Computed values

When a C dangling bond (backed by three Si) near the interface of SiO2 on the polar faces of 4H-SiC (model 3) (0.9 Å into the 4H-SiC from interface 2, the C face, (000-1), of 4H-SiC against SiO2) is calculated with HSE06 (remark: one site in one model; this method failed its lab check), the vertical level above valence band of 4H-SiC (charge 0 to -1) is 2.32 eV, the relaxation energy after the vertical transition (charge 0 to -1) is 0.60 eV, the vertical level above valence band of 4H-SiC (charge -1 to 0) is 1.13 eV, the relaxation energy after the vertical transition (charge -1 to 0) is 0.60 eV and the mass-weighted displacement ΔQ between the charge states (0/-1) is 1.2 amu^½ Å.